Simulation summary

With DFT (r2SCAN), we obtain for Fe2MnPd (Fm-3m, no. 225) (pressurized to 5 GPa) a calculated band gap of 0.00 eV.
Calculations on paramontroseite VO2 (uniaxial [001] strain of +2%, laterally clamped) with DFT-PBEsol yield a calculated band gap of 0.00 eV. Experiment gives unstrained VO2 (phase not stated) a band gap of 0.67 eV (semiconducting state, below transition).
Calculations on Ta3Ti2W3 (Immm, no. 71) (-1.6% [001] uniaxial strain) with HISS yield a calculated band gap of 0.00 eV.
Calculations on LaSc3O6 (Imm2, no. 44) (biaxially strained by +1% in the (010) plane) with mBJ yield a calculated band gap of 4.16 eV.
Calculations on HfNbS3Te (P3m1, no. 156) (uniaxial [1-100] strain of +1.5%, laterally clamped) with r2SCAN+rVV10 yield a calculated band gap of 0.00 eV.
Calculations on Ag2CoSiTe4 (I-42m, no. 121) (biaxially strained by +2.4% in the (001) plane) with vdW-DF-cx yield a calculated band gap of 0.00 eV.
With TPSSh, we obtain for InSiO3 (P-31m) (-1% uniaxial strain along [1-100]) a calculated band gap of 2.99 eV.
With hybrid DFT (HSE06), we obtain for PtHg5 (P-62m, no. 189) a calculated band gap of 0.00 eV.
Calculations on Ge6SnSi3C6 (Pm, no. 6) (biaxially strained by -1% in the (001) plane) with DFT (LDA) yield a calculated band gap of 0.33 eV.
With hybrid DFT (HSE06), we obtain for Ca2Zn4AlGa3 (C222, no. 21) (at the lattice parameters of Ca2Zn4AlSn3) a calculated band gap of 0.00 eV.
With hybrid DFT (HSE06), we obtain for NbO2 (C2/m, no. 12) (remark: doubtful) a calculated band gap of 0.48 eV. As measured, NbO2 (I41/a) has a band gap of 0.88 eV.
With hybrid DFT (HSE06), we obtain for cubic CaSiO3 perovskite (biaxially strained by -0.75% in the (001) plane) a calculated band gap of 5.93 eV.